{"formula": "atomic H adsorbed on Rh(111) precovered with 3.0 I per nm²", "case": "1.01 nm² cell", "xc": "rev-vdW-DF2", "nearest surface Rh distance from adsorbate H [angstrom]": 1.85}